* Na2MnTeO6 (R3, #146), Se_{O} (3-fold site), 1 in 24: MS-B86bl net spin magnetization integrated over the cell 12 μB, largest local magnetic moment (spin contribution) 2.779 μB
* Zr3NbN3(001) (Cmcm, #63), 6.9 Å film: GGA-PBEsol specific surface energy 1.79 J/m^2
* Sr2CaIn2As4 (C2/m): MACE-MPA-0 (machine-learned potential) average volume per atom 28.1 A^3/atom
* RuS (P4/nmm, #129), free-standing 2D crystal, 1 layer: rVV10 density of states within about 0.2 eV of the Fermi energy 0.310 states/eV per atom